Simulation summary

## (2×2)-O_fcc/Ir(111) at θ_O = 0.25, surface Ir atom (bonded to 9 Ir, and to Ir of the adsorbate; 1.2 Å below the adsorbate-free surface's top heavy atom; one of 3 alike) beside intact adsorbed (1,3-cyclohexadiene)(methylcyclopentadienyl)iridium, coverage = 0.98/nm2
r2SCAN+rVV10 results
remark: partly dissociated, with a bond stretched by over 18%; a bond of the surface opens
minimum Ir–Ir bond length: 2.63 Å
longest Ir–Ir bond length: 2.75 Å
surface–adsorbate Ir–Ir bond distance: 2.70 Å